DFT-PBEsol predicts that MgMnSi [P4/nmm] (+2.4% [001] uniaxial strain) has a density of states N(E) averaged over approximately E_F ± 0.2 eV of 0.507 states/eV per atom, a spin polarization near the Fermi level of -1.97 %, a maximum local spin moment of 1.865 μ_B, a magnetocrystalline anisotropy energy (positive for an easy axis) of 0.078 meV atom⁻¹, a volumetric magnetocrystalline anisotropy K_mc (positive for easy axis, negative for easy plane) of 0.821 MJ/m³ and an element-resolved orbital moment for the most magnetic element of 0.024 μ_B.